DFT results

HSE06 gives LaCoIrAsP [C222] (remark: without LO-TO splitting) a maximum zone-center phonon frequency (no LO-TO splitting) of 411 cm^-1.

PET-OMat-S (machine-learned potential) predicts that MnFe6Co [Pmm2] (remark: without LO-TO splitting) has a maximum zone-center phonon frequency (no LO-TO splitting) of 311 cm^-1.

rVV10 predicts that C8H2F4O4 [C2/m] (remark: without LO-TO splitting) has a maximum zone-center phonon frequency (no LO-TO splitting) of 3036 cm^-1.

PBEsol predicts that Ti3Ru3GeSi2 [P-62m] (remark: without LO-TO splitting) has a maximum zone-center phonon frequency (no LO-TO splitting) of 419 cm^-1.

LDA gives KSnBi [P63mc] (remark: without LO-TO splitting) a maximum zone-center phonon frequency (no LO-TO splitting) of 157 cm^-1.

MACE-MPA-0 (machine-learned potential) gives Mn2Ag [I4/mmm] (remark: not the ground state; without LO-TO splitting) a maximum zone-center phonon frequency (no LO-TO splitting) of 150 cm^-1.

PET-OMAD-S (machine-learned potential) gives Mg4In4Al [Cm] (remark: without LO-TO splitting) a maximum zone-center phonon frequency (no LO-TO splitting) of 213 cm^-1.

rVV10 predicts that AlBi2Se4 [R-3m] (remark: without LO-TO splitting) has a maximum zone-center phonon frequency (no LO-TO splitting) of 288 cm^-1.

r²SCAN predicts that CuGaClBr3 [P1] (remark: without LO-TO splitting) has a maximum zone-center phonon frequency (no LO-TO splitting) of 336 cm^-1.

PBEsol predicts that Ca7Bi3O2 [I4/mmm] (remark: without LO-TO splitting) has a maximum zone-center phonon frequency (no LO-TO splitting) of 316 cm^-1.

PBEsol gives K2CdSiSe4 [I-42m] (remark: without LO-TO splitting) a maximum zone-center phonon frequency (no LO-TO splitting) of 426 cm^-1.

SevenNet-l3i5 (machine-learned potential) gives AlMo5 [Cmmm] (remark: without LO-TO splitting) a maximum zone-center phonon frequency (no LO-TO splitting) of 299 cm^-1.

LDA predicts that Mn6CN2 [P-31m] (remark: doubtful: it relaxed to a cell whose proportions differ from the given one's by over 8%; without LO-TO splitting) has a maximum zone-center phonon frequency (no LO-TO splitting) of 726 cm^-1.

MACE-MPA-0 (machine-learned potential) predicts that Hf2TaPdSi4 [Pmm2] (remark: without LO-TO splitting) has a maximum zone-center phonon frequency (no LO-TO splitting) of 377 cm^-1.

PBEsol gives BeZnTe2 [P-4m2] (+1.5% biaxial strain in the (001) plane, other dimensions held) (remark: without LO-TO splitting) a maximum zone-center phonon frequency (no LO-TO splitting) of 455 cm^-1.

PBEsol predicts that MgZn2F6 [P-31m] (remark: without LO-TO splitting) has a maximum zone-center phonon frequency (no LO-TO splitting) of 469 cm^-1.